{"formula": "SrIr2O5", "sg": "P4_2/mnm, No. 136", "xc": "r2SCAN+rVV10", "enthalpy of formation [eV atom⁻¹]": -1.46}
{"formula": "Cr2CoGa", "sg": "P2/m", "xc": "r²SCAN", "enthalpy of formation [eV atom⁻¹]": -0.07}
{"formula": "WMn2Al2Si4", "sg": "I4/mmm, No. 139", "xc": "r²SCAN", "enthalpy of formation [eV atom⁻¹]": -0.28}
{"formula": "NbBi2Sb", "sg": "P1, No. 1", "xc": "r2SCAN+rVV10", "enthalpy of formation [eV atom⁻¹]": -0.10}
{"formula": "Sn4WSiO9", "sg": "I-4, No. 82", "xc": "r²SCAN", "enthalpy of formation [eV atom⁻¹]": -1.83}
{"formula": "MgAl2S4 (magnesium thioaluminate)", "sg": "I-4, No. 82", "xc": "r2SCANh", "enthalpy of formation [eV atom⁻¹]": -1.43}
{"formula": "ScPtSi", "sg": "P-62m, No. 189", "xc": "r²SCAN", "enthalpy of formation [eV atom⁻¹]": -1.22}
{"formula": "Hf3MoAs6", "sg": "Pmc2_1, No. 26", "xc": "r2SCAN+rVV10", "enthalpy of formation [eV atom⁻¹]": -0.76}
{"formula": "LaY2P3", "sg": "P-3m1, No. 164", "xc": "r2SCAN+rVV10", "enthalpy of formation [eV atom⁻¹]": -1.85}
{"formula": "NiAs-type palladium monotelluride", "xc": "r²SCAN", "enthalpy of formation [eV atom⁻¹]": -0.35, "expt.": "formation enthalpy = -37.7 kJ/mol (kotulskite, 298.15 K)"}
{"formula": "Ag2MnCO2F6", "sg": "C2/m, No. 12", "xc": "r²SCAN", "enthalpy of formation [eV atom⁻¹]": -1.90}
{"formula": "Si3B4", "sg": "P-1, No. 2", "xc": "r²SCAN", "enthalpy of formation [eV atom⁻¹]": 0.04}
{"formula": "BeGaSiP3", "sg": "P2_1, No. 4", "xc": "r2SCAN+rVV10", "enthalpy of formation [eV atom⁻¹]": -0.45}
{"formula": "Ca4SnO5", "sg": "P21/m", "xc": "r²SCAN", "enthalpy of formation [eV atom⁻¹]": -2.82}
{"formula": "Zn3WO5", "sg": "P1, No. 1", "xc": "r²SCAN", "enthalpy of formation [eV atom⁻¹]": -1.73}
{"formula": "In2NbO5", "sg": "Pbcn", "xc": "r²SCAN", "enthalpy of formation [eV atom⁻¹]": -2.20}
{"formula": "Ti5C2S", "sg": "P2_1/c, No. 14", "xc": "r²SCAN", "enthalpy of formation [eV atom⁻¹]": -0.95}
{"formula": "BiPtAlSe4", "sg": "P2_1/m, No. 11", "xc": "r2SCAN+rVV10", "enthalpy of formation [eV atom⁻¹]": -0.47}
{"formula": "Cr3Mo2O12", "sg": "Cm, No. 8", "xc": "r2SCAN+U", "enthalpy of formation [eV atom⁻¹]": -1.84}
{"formula": "V4SiAs4", "sg": "P4/mmm, No. 123", "xc": "r2SCAN+rVV10", "enthalpy of formation [eV atom⁻¹]": -0.22}
{"formula": "FeNbTe", "sg": "F-43m, No. 216", "xc": "r2SCAN+rVV10", "enthalpy of formation [eV atom⁻¹]": 0.06}
{"formula": "Co3H2", "sg": "P-31c", "xc": "r²SCAN", "enthalpy of formation [eV atom⁻¹]": 0.08}
{"formula": "Bi2Se3 (bismuth selenide)", "sg": "Fddd, No. 70", "xc": "r2SCAN+D4", "enthalpy of formation [eV atom⁻¹]": -0.42, "expt.": "Bi2Se3 (R-3m): formation enthalpy = -33.45 kcal/mol (298 K, thermochemical measurement)"}
{"formula": "Ag4AlVO6", "sg": "Pmn2_1, No. 31", "xc": "r²SCAN", "enthalpy of formation [eV atom⁻¹]": -1.42}